Calculated properties

crystal  symmetry  method  D(E) averaged from about 0.2 eV below to about 0.2 eV above EF [states/eV per atom]
GaAl3PSb3  R3m  OFR2  0.036